Task: estimate the WC result for the (111) face of CaF2-type nickel disilicide (6.3-Å-thick slab).
Answer: density of states within about 0.2 eV of the Fermi level 0.448 states/eV per atom

Q: What does DFT-PBE give for the (001) face of rock-salt hafnium nitride in Fm-3m (20.4-Å-thick slab)?
A: The density of states within about 0.2 eV of the Fermi level is 0.301 states/eV per atom.

Task: estimate the optB86b-vdW result for a sheet of HfTaSe4 in P2/m (2 layers) (remark: doubtful).
Answer: density of states within about 0.2 eV of the Fermi level 0.392 states/eV per atom

Task: estimate the WC result for the (0001) face of dhcp aluminum in P6_3/mmc (16.4-Å-thick slab).
Answer: density of states within about 0.2 eV of the Fermi level 0.472 states/eV per atom